1. amorphous indium zinc oxide with an atomic In:Zn ratio of 1:2, Zn atom (bonded to 4 O; 3.28 Å from the defect) at interstitial H (charge +1; as a hydroxyl; nearest metals Zn at 2.3 Å, Zn at 2.5 Å, In at 2.7 Å, In at 2.7 Å and In at 2.7 Å): HSE06 on r2SCAN geometries (remark: such values missed their lab check; a learned potential made the glass) electric quadrupole interaction constant C_Q(⁶⁷Zn) 18.0 MHz
2. near-surface O diffusion into the Si-terminated ZrSi2(021) slab, b > a > c, O at 1.6 atoms per nm², from the best surface site into the best site within the top 2.58 Å: RPBE on rescaled rev-vdW-DF2 geometries (remark: not checked against measurements; a lower route may have been missed) overall barrier height excluding zero-point energy 2.78 eV
3. amorphous In-Ga-Zn oxide (In:Ga:Zn = 4:1:1), O atom (bonded to 3 In and 1 Ga; 2.96 Å from the defect) at an O vacancy (charge 0; the missing O was bonded to 2 In and 1 Ga; nearest metals In at 1.3 Å, In at 1.9 Å, Ga at 2.6 Å, Zn at 3.1 Å and In at 3.9 Å): r²SCAN (remark: not checked against measurements; a learned potential made the glass; with the core hole its sign may differ) initial-state O 1s core-level shift (CLS) from the mean O binding energy in the defect-free film 0.08 eV, initial-state chemical shift of the O 1s XPS binding energy from the same atom's defect-free value 0.21 eV
4. bare Ge(100), with buckled dimers (p(2×2)), band of the antisymmetric N-C stretch of CH3 bonded to N (mixed with the rock of CH3 bonded to N; the higher in wavenumber of 2 such; 4 modes per cell) at the reacting site after the step Hf(NMe2)4 → Hf(NMe2)3* + NMe2*, 1.3 nm² cell: rev-vdW-DF2 (remark: the product may have lower forms) harmonic freq. (intensity-weighted avg.) 1145 cm-1
5. OH-terminated amorphous InGaZnO4 (6.9 OH nm⁻²), reaction O-H* + InCl3 → O-InCl2* + HCl (first ligand exchange), periodic cell with a 1.16 nm² cross section: transition-state theory on RPBE//r2SCAN+rVV10 (remark: r2SCAN+rVV10 missed its lab check on barriers; a lower path may exist; a more strongly bound state lies off this path; one patch of a glass that a learned potential made; the gas binds more strongly elsewhere, from where a barrier would be higher) log10(k/s⁻¹) from the adsorbed state at 100 °C 0.6, log10(k/s⁻¹) from the adsorbed state at 200 °C 3.4, log10(k/s⁻¹) from the adsorbed state at 300 °C 5.3, log10(k/s⁻¹) from the adsorbed state at 400 °C 6.6
6. slab model of the orthorhombic Pca21 HfO2 (011) surface (free-standing, 4 cation layers), c-axis polarization, per 37 Å² cell: 1 extra OH⁻ on the positive side, 1 extra H⁺ on the negative side: HSE06 on r2SCAN+rVV10 geometries (remark: not checked against measurements; the bare film is only metastable; sensitive to the arrangement of H) ionisation energy change ΔIE from the bare film (bulk band-edge reference, two-face average) 0.18 eV
7. HCO* dissociation to CO* + H* over Si-terminated HfSi(210) (lattice constants b < c < a): RPBE//rev-vdW-DF2 activation barrier relative to the adsorbed reactant 0.64 eV
8. carbon (No. 227), As_{C}-C_{i} associate, charge +2, C1 but nearly Cs symmetry, local vibrational mode: the 3rd highest of 3 found about its light atoms, mostly of atoms other than the defect's C: PBEsol at r2SCAN's lattice ν_harm 1439 cm-1